DFT results

## K2VO2(BO3) [Pm]
r²SCAN results
calculated E_gap: 1.82 eV

## Al2RhOs [#225]
r²SCAN results
ρ(300 K): 2.6 μΩ cm

## In2SiF6 [P-3m1]
r²SCAN results
clamped-ion permittivity ε∞ computed with the r2SCAN functional: 3.23

## AlMoNb2Zr2 [#63]
GGA-PBEsol results
D_calc: 7.36 g/cm³
electronic DOS g(EF): 1.10 per eV per atom

## pyrochlore In2Mn2O7
r2SCAN+U, averaged at 300 K results
avg. mh*: 4.28 m0

## SrNdBi6 [Fm-3m]
PET-OMat, Reuss's bound at 300 K (on a structure that the potential relaxed and DFT didn't) results
MLIP-predicted bulk modulus (Reuss average) at 300 K: 40 GPa

## NbS2Br2 [#12]
optB86b-vdW results
E_f: -0.91 eV atom⁻¹

## Ac3AlN [Pm-3m]
r²SCAN results
D_calc: 7.96 g/cm³
E_coh per atom: 4.48 eV atom⁻¹
electronic DOS g(EF): 0.407 per eV per atom

## CsSbF6 [R-3]
r2SCAN+rVV10 results
static relative permittivity: 4.4

## zinc-blende BP [F-43m]
r²SCAN results
largest principal effective mass of holes: 0.35 m0
VB1–VB2 splitting at the VBM: 0.00 eV
Nv*K* (electrons): 8.6

## Pb9AgCs3 [#189]
r²SCAN results
magnetization M: 0.00 μB/atom

## Mg2Y Laves phase
phonons alone in r2SCAN, at 300 K results
electron λ_mfp (300 K, r2SCAN): 4.4 nm

## CdTh3C [#221]
r²SCAN results
solar absorptance αs (flat surface): 39 %
quasi-static Q_LSPR (−ε1/ε2) at 450 nm: 0.65
reflectance at 450 nm: 61 %
reflectance difference between polarizations at 450 nm: 0 points

## Be2CoSi [#139]
GGA-PBEsol results
magnetization M: 0.00 μB/atom

## RaBaNb2O7 [Cmc21]
r²SCAN results
magnetization M: 0.00 μB/atom

## La2GeI2 [R-3m]
r2SCAN+D4, averaged at 300 K results
avg. mh*: 1.31 m0

## Sn2KF5 [#143]
r²SCAN results
E_f: -2.60 eV atom⁻¹

## ordered NaMg0.5Hg0.5Sn [#123]
r2SCAN+rVV10 results
magnetization M: 0.00 μB/atom

## GeSi2O6 [#4]
r²SCAN results
E_f: -2.59 eV atom⁻¹

## AcRa5 [#65]
r²SCAN results
magnetization M: 0.00 μB/atom

## SmVO4 [P21/c]
r²SCAN results
formation energy with respect to competing phases: 50 meV per atom

## SnAg2BaGe [#107]
LDA results
E_f: -0.41 eV atom⁻¹

## tetragonal WMgSr2O6
r²SCAN results
atomic volume: 12.4 Å3/atom

## Ga2KAsSe2 [#115]
an independent-particle absorption spectrum (r2SCAN+rVV10, shifted to HSE06's gap) results
double refraction for 589 nm light: 0.001
n(589 nm): 2.85
calculated optical absorption edge minus bandgap: 0.12 eV